DFT results

Ca2 Ge4 Ni3 Zn1 [P-4m2, No. 115]
functional: r²SCAN
electrons per atom (filled shells, Ni 3d): 8.9
band centre from the Fermi level (filled shells, Ni 3d): -2.00 eV
electrons per atom (filled shells, Zn 3d): 9.9
band centre from the Fermi level (filled shells, Zn 3d): -7.60 eV
electrons per atom (filled shells, Ge 4s): 1.6
band centre from the Fermi level (filled shells, Ge 4s): -8.88 eV

Al2 B2 Fe3 [Cmmm, No. 65]
functional: r²SCAN
theoretical band gap: 0.00 eV